First-principles data

## Bi1 In1 La2 [Cmcm]
r²SCAN+rVV10 results
average La Bader charge: 1.46 e
average In Bader charge: -1.30 e
average Bi Bader charge: -1.61 e

## Mn4 Pd1 S8 [C2/m]
r2SCAN results
average Mn Bader charge: 1.31 e
average Pd Bader charge: 0.46 e
average S Bader charge: -0.71 e

## NaSmCoWO6 [P21]
r²SCAN+U results
average Na Bader charge: 0.89 e
average Sm Bader charge: 2.22 e
average Co Bader charge: 1.45 e
average W Bader charge: 3.16 e
average O Bader charge: -1.29 e

## Bi1 Ga4 [Imma]
r2SCAN results
average Ga Bader charge: 0.00 e
average Bi Bader charge: 0.01 e

## Rh5 Sc4 Zr1 [P4/mmm]
r2SCAN results
average Sc Bader charge: 1.58 e
average Zr Bader charge: 1.61 e
average Rh Bader charge: -1.58 e

## Ac1 F7 Sn1 [P2₁]
r2SCAN results
average Ac Bader charge: 2.55 e
average Sn Bader charge: 2.87 e
average F Bader charge: -0.77 e

## Au1 Na1 Se2 [P2₁/c]
r2SCAN results
average Na Bader charge: 0.86 e
average Au Bader charge: 0.16 e
average Se Bader charge: -0.51 e

## Cl6 O1 S8 Ti4 [C2/c]
r²SCAN+rVV10 results
average Ti Bader charge: 1.92 e
average O Bader charge: -1.27 e
average S Bader charge: -0.37 e
average Cl Bader charge: -0.58 e

## Co5 Fe1 Ti4 [P4/mmm]
r2SCAN results
average Ti Bader charge: 1.33 e
average Fe Bader charge: 0.20 e
average Co Bader charge: -1.10 e

## Rb2NaIrO6 [Fm-3m]
r2SCAN results
average Rb Bader charge: 0.89 e
average Na Bader charge: 0.89 e
average Ir Bader charge: 2.75 e
average O Bader charge: -0.90 e

## Ba1 In3 Ir1 [Pnma]
r2SCAN results
average Ba Bader charge: 1.16 e
average Ir Bader charge: -1.40 e
average In Bader charge: 0.08 e

## Br3 Cs1 Ni1 [P6₃/mmc]
r²SCAN+U+rVV10 results
average Cs Bader charge: 0.86 e
average Ni Bader charge: 1.02 e
average Br Bader charge: -0.63 e

## As4 Hf1 Ni1 Pd3 Ti2 [Pm]
r2SCAN results
average Hf Bader charge: 1.68 e
average Ti Bader charge: 1.47 e
average Ni Bader charge: -0.15 e
average Pd Bader charge: -0.42 e
average As Bader charge: -0.80 e

## Ge1 Rh5 Sc2 [Pbam]
r2SCAN results
average Sc Bader charge: 1.59 e
average Rh Bader charge: -0.67 e
average Ge Bader charge: 0.18 e

## F7 Sc1 Sn1 [P2₁/c]
r2SCAN results
average Sc Bader charge: 2.32 e
average Sn Bader charge: 2.89 e
average F Bader charge: -0.74 e

## HPTeO5 [P-1]
r2SCAN results
average H Bader charge: 0.63 e
average P Bader charge: 3.87 e
average Te Bader charge: 2.55 e
average O Bader charge: -1.41 e